crystal & symmetry & theory & high-frequency relative permittivity & frequency of the lowest Γ-point optical mode [cm⁻¹] & highest Γ-point phonon frequency including LO–TO splitting [cm⁻¹] \\
\hline
CaLiSb & Pnma, orthorhombic & r²SCAN & 9.02 & 67 & 361 \\